crystal, space group, functional, computed energy gap [eV]
monoclinic Li₃EuBi₂S₆, C2/m, PBEsol, 0.00